When Pd6AlSn2 (P-62m) is calculated with DFT-PBEsol, the bulk modulus is 154 GPa.

When the (1 0 0) surface of ordered Rb$_{0.5}$Li$_{0.5}$Cl (P4/nmm) (7.1 Å film) is calculated with DFT-PBEsol, the specific surface energy is 0.21 J m⁻².